At the r2SCAN+rVV10 level, Os(0001)/graphite-structured C(0001) (remark: this method failed its lab check) shows a contact angle of 154 °. At the r2SCAN+rVV10 level, Rh(001)/rock salt-structured TaN(001) (remark: this method failed its lab check) shows a contact angle of 62 °.